{"compound": "MnAl", "space_group": "#123", "system": "(101) face, 8.5 Å thick layer", "method": "r²SCAN", "remark": "doubtful: it includes the strain energy of another functional's geometry", "surface energy [J/m²]": 1.70}
{"compound": "Ru₄Zn₂SnGe", "space_group": "#123", "system": "neutral germanium-on-zinc antisite (8-fold site), 32-atom supercell", "method": "BEEF-vdW", "density of states within about 0.4 eV of the Fermi level [states/eV per atom]": 0.844}
{"compound": "SrRh2B2", "space_group": "Fddd", "system": "O substituting for B, 1 in 12", "method": "GGA-PBEsol", "density of states within about 0.4 eV of the Fermi level [states/eV per atom]": 0.281}
{"compound": "Fe₂Pt₃", "space_group": "#43", "system": "(100) face, 9.2 Å thick layer", "method": "HSEsol", "density of states within about 0.2 eV of the Fermi level [states/eV per atom]": 0.328, "spin polarisation near the Fermi level [%]": -23.79, "largest spin moment on one atom [μB]": 3.639}
{"compound": "Au₄InSb₃", "space_group": "#8", "method": "GGA-PBEsol", "density of states within about 0.4 eV of the Fermi level [states/eV per atom]": 0.402}
{"compound": "Pd₂AgSn₂", "space_group": "#164", "system": "(101̄0) face, 7.8 Å thick layer", "method": "DFT-LDA", "density of states within about 0.2 eV of the Fermi level [states/eV per atom]": 0.394}
{"compound": "pyrite-type GeN₂", "space_group": "#205", "method": "MN15", "theoretical widest gap near the Fermi level [eV]": 6.157, "theoretical gap between filled and empty levels [eV]": 6.157}
{"compound": "CaCuW₂O₈", "space_group": "#2", "system": "neutral missing oxygen atom (site 3 of 4), 36-atom supercell", "method": "r²SCAN", "largest shift of a host atom [Å]": 0.793}